Computed values

cubic Li$_{2}$S / MACE-MPA-0 (machine-learned potential) / lowest zone-center optical phonon frequency (negative if imaginary): 303.3 cm^-1
Ru$_{3}$Co$_{3}$Ni (R3m), +3% axial strain in the [0001] direction / PBEsol (remark: doubtful) / E$_{strain}$: 13.17 meV/atom
Sn$_{4}$S$_{7}$Se (Cm) / PBE+D3(BJ) / cell volume per atom: 22.9 A^3/atom
Rb$_{2}$FeZnF$_{6}$ (R3m) / r2SCAN / maximum site-projected spin moment: 3.710 μ_B
GeSiO$_{4}$ (C2/m), under an applied pressure of 6 GPa / PBEsol / length of lattice vector a: 8.536 Å / b lattice parameter: 5.545 Å / c: 8.567 Å / crystallographic density D$_{x}$: 5.396 g/cm3 / nearest-neighbor distance averaged over all atoms: 1.798 Å / minimum distance from O to its nearest neighbors: 1.756 Å
SrPbHf$_{2}$O$_{6}$ (Amm2), -1.6% axial strain in the [010] direction / PBEsol / E$_{strain}$: 2.862 meV/atom / stress along the uniaxial loading direction (positive for tension): -3.975 GPa
WMo$_{3}$N$_{4}$ (Fdd2) / PBE / enthalpy of formation: -0.34 eV/atom
W$_{3}$MoGeSi$_{7}$ (Amm2) / revTPSS (remark: doubtful: it includes the strain energy of another functional's geometry) / enthalpy of formation: -0.48 eV/atom
VSi4C5 (Imm2), on the lattice of NbSi4C5 / r2SCAN / net magnetic moment μ: 0.10 Bohr magnetons per atom
Ni$_{5}$Al$_{3}$ (Cmmm), (001) plane strained biaxially by -2% / PBEsol / length of lattice vector a: 6.449 Å / b lattice parameter: 7.241 Å / c: 3.793 Å / crystallographic density D$_{x}$: 7.021 g/cm3 / nearest-neighbor distance averaged over all atoms: 2.398 Å / minimum distance from Ni to its nearest neighbors: 2.370 Å [measured: unstrained Ni5Al3 (Cmmm): density = 6.7 g/cm³]
Pb$_{4}$SnSe$_{5}$ (I4/mmm), (001) plane strained biaxially by -0.8% / PBEsol / length of lattice vector a: 4.258 Å / c: 30.40 Å / crystallographic density D$_{x}$: 8.086 g/cm3 / nearest-neighbor distance averaged over all atoms: 3.000 Å / minimum distance from Se to its nearest neighbors: 2.973 Å / longest Se–neighbour distance in the first coordination sphere: 3.088 Å
PbHgSeTe (R3m) / PBEsol+D3(BJ) (remark: doubtful: it includes the strain energy of another functional's geometry) / enthalpy of formation: -0.08 eV/atom
Al$_{5}$B$_{2}$As$_{7}$ (R3m) / SCAN / harmonic average of the effective mass of holes over crystal directions: 0.219 m_0
MnCl$_{2}$ (C2/m), +1.5% shear, axes [010] and [100] / rev-vdW-DF2 / nearest-neighbor distance averaged over all atoms: 2.514 Å / minimum distance from Cl to its nearest neighbors: 2.514 Å / longest Cl–neighbour distance in the first coordination sphere: 2.530 Å
Tl$_{2}$Ga$_{2}$Se$_{3}$Te (P3m1), +1.2% axial strain in the [11$\bar{2}$0] direction / PBE+D3(BJ) / theoretical band-gap energy: 0.00 eV
GeSb$_{2}$Se$_{4}$ (I$\bar{4}$m2) / RPBE / cell volume per atom: 28.5 A^3/atom